formula & space group & case & functional & remark & distance between N and its nearest neighbor Cu in the +1 charge state [Å] & distance between N and its nearest neighbor Cu in the 0 charge state [Å] & distance between N and its nearest neighbor Cu in the -1 charge state [Å] & distance between N and its nearest neighbor Cu in the -2 charge state [Å] \\
\hline
Cu2O & Pn-3m & interstitial N & HSE & this charge state isn't settled & 1.90 & 1.90 & 1.87 & 1.83 \\